Computed values

formula	system	theory	remark	net spin magnetic moment in charge state 0 [μB]	shortest bond length of the N atom, to Ga, charge state 0 [Å]	IAO atomic charge of N for the defect in charge state 0 [e]	maximum on-site spin moment from Hirshfeld partitioning, on N, charge state 0 [μB]
oxygen-vacancy–nitrogen complex near the interface of a-SiO2-capped β-Ga2O3(-201)	1.0 Å into β-Ga2O3 from interface 1	DFT-HSE06	one site in one model	1	1.878	-0.59	0.80